Simulation summary

formula & space group & case & theory & remark & result \\
\hline
Hf$_3$Zr$_3$CN$_5$ & P2/m, monoclinic & - & PBE & - & average DOS within approximately ±0.4 eV of the Fermi level 0.284 states/eV per atom \\
rock-salt scandium arsenide & Fm$\bar{3}$m, cubic & neutral Sc$_\text{As}$ center, 32 atoms/cell & PBEsol & - & average DOS within approximately ±0.4 eV of the Fermi level 0.338 states/eV per atom \\
Y3Al2 & P42/mnm & - & r2SCAN & - & average DOS within approximately ±0.4 eV of the Fermi level 1.037 states/eV per atom \\
Pt2Al3 & P-3m1 & Ga substituting for Al (11-fold site), under -0.8% of biaxial strain in the (0001) plane, 1 in 27 & PBEsol & - & average DOS within approximately ±0.4 eV of the Fermi level 0.186 states/eV per atom \\
umangite (Cu$_3$Se$_2$) & - & - & WC & - & average DOS within approximately ±0.4 eV of the Fermi level 0.565 states/eV per atom \\
pyrite-type SiP2 & Pa-3 & Sb substituting for Si, 1 in 8 & optB86b-vdW & - & average DOS within approximately ±0.4 eV of the Fermi level 0.138 states/eV per atom \\
Fe$_6$SnBi & P$\bar{6}$m2, hexagonal & - & PBE & - & average DOS within approximately ±0.4 eV of the Fermi level 0.686 states/eV per atom; DOS spin polarization near E$_F$ -9.76 %; largest atomic spin magnetic moment 2.380 μ_B \\
Nb$_6$InSn & Pm$\bar{3}$, cubic & neutral Sn$_\text{In}$ center, 32 atoms/cell & PBEsol & doubtful & average DOS within approximately ±0.4 eV of the Fermi level 1.167 states/eV per atom \\
NiCu$_2$Al$_3$ & P2/m, monoclinic & - & r2SCAN & - & average DOS within approximately ±0.4 eV of the Fermi level 0.200 states/eV per atom \\
orthorhombic palladium monosilicide & - & - & PBE & - & average DOS within approximately ±0.4 eV of the Fermi level 0.289 states/eV per atom \\
Ta$_6$HgSn & Pm$\bar{3}$, cubic & - & PBE & doubtful & average DOS within approximately ±0.4 eV of the Fermi level 1.187 states/eV per atom \\
WTiSe$_4$ & Pmma, orthorhombic & - & PBE+rVV10L & - & average DOS within approximately ±0.4 eV of the Fermi level 0.541 states/eV per atom \\
MnPd$_4$Zn & P2$_1$/m, monoclinic & neutral Zn$_\text{Pd}$ center (next to 1 Mn, 8 Pd and 4 Zn), 24 atoms/cell & PBE & not the ground state & average DOS within approximately ±0.4 eV of the Fermi level 0.405 states/eV per atom; DOS spin polarization near E$_F$ -3.79 %; net spin magnetization integrated over the cell 18 μ_B; largest atomic spin magnetic moment 3.896 μ_B \\
Ti2TaNbSi8 & Pm & - & PBEsol & - & average DOS within approximately ±0.4 eV of the Fermi level 0.402 states/eV per atom; mixing energy relative to TiNbSi$_4$ and TiTaSi$_4$ in the P21/m structure -0.440 meV/atom \\
Hf5Al2C3 & R-3m & - & revPBE & - & average DOS within approximately ±0.4 eV of the Fermi level 0.286 states/eV per atom \\
technetium dioxide & P2$_1$/c, monoclinic & - & r2SCAN & - & average DOS within approximately ±0.4 eV of the Fermi level 0.502 states/eV per atom \\
manganese & P4$_1$32, cubic & - & PBE & - & average DOS within approximately ±0.4 eV of the Fermi level 1.415 states/eV per atom \\
HfZrTiN$_3$ & Imm2, orthorhombic & neutral V$_\text{Hf}$ center, 30 atoms/cell & r2SCAN & - & average DOS within approximately ±0.4 eV of the Fermi level 0.263 states/eV per atom \\
TiNbGe4 & Amm2 & - & r2SCAN+D3(BJ) & - & average DOS within approximately ±0.4 eV of the Fermi level 0.469 states/eV per atom \\
ThSc$_3$As$_4$ & Pm$\bar{3}$m, cubic & La$_\text{Th}$ center, 1 out of 4 & r2SCAN & - & average DOS within approximately ±0.4 eV of the Fermi level 0.248 states/eV per atom \\
W3AlC2 & P63/mmc & - & PBEsol & - & average DOS within approximately ±0.4 eV of the Fermi level 0.627 states/eV per atom \\
TiPtSe4 & P-3m1 & - & LDA & - & average DOS within approximately ±0.4 eV of the Fermi level 0.322 states/eV per atom \\
ordered Ta$_{0.6}$Nb$_{0.4}$C & C2/m, monoclinic & neutral Ta$_\text{Nb}$ center, 30 atoms/cell & r2SCAN & - & average DOS within approximately ±0.4 eV of the Fermi level 0.308 states/eV per atom \\
GeSi14C & P3m1 & neutral Si vacancy (site 6 of 14), 48-atom cell & LDA & - & average DOS within approximately ±0.4 eV of the Fermi level 0.143 states/eV per atom \\
Ge7C & P-43m & neutral Ge vacancy (next to 4 Ge), 32-atom cell & PBEsol & - & average DOS within approximately ±0.4 eV of the Fermi level 0.276 states/eV per atom \\
hafnium indium carbide MAX phase & P6$_3$/mmc, hexagonal & Zn$_\text{In}$ center, 1 out of 8 & PBEsol & - & average DOS within approximately ±0.4 eV of the Fermi level 0.319 states/eV per atom \\
Si$_2$CGe & P3m1, trigonal & Bi$_\text{Ge}$ center, 1 out of 9 & r2SCAN & - & average DOS within approximately ±0.4 eV of the Fermi level 0.234 states/eV per atom \\
WVS2Se2 & P3m1, no. 156 & neutral Se_S (next to 3 V), 24-atom supercell & vdW-DF-cx & - & average DOS within approximately ±0.4 eV of the Fermi level 0.320 states/eV per atom; DOS spin polarization near E$_F$ -15.21 %; net spin magnetization integrated over the cell 3.039 μ_B; largest atomic spin magnetic moment 0.697 μ_B \\
Al$_2$NP & R$\bar{3}$m, rhombohedral & Se$_\text{P}$ center, 1 out of 7 & PBE+D3(BJ) & - & average DOS within approximately ±0.4 eV of the Fermi level 0.193 states/eV per atom \\
MgSnAs$_2$ & R3m, rhombohedral & In$_\text{Mg}$ center, 1 out of 7 & PBEsol & doubtful & average DOS within approximately ±0.4 eV of the Fermi level 0.133 states/eV per atom \\
Ta$_2$WVP$_4$ & P3m1, trigonal & Se$_\text{P}$ center (next to 3 Ta and 3 W), 6.25% Se doping & PBEsol & - & average DOS within approximately ±0.4 eV of the Fermi level 0.348 states/eV per atom \\
nickel cadmium antimonide NiCdSb4 & P21/c, No. 14 & - & PBEsol & - & average DOS within approximately ±0.4 eV of the Fermi level 0.552 states/eV per atom \\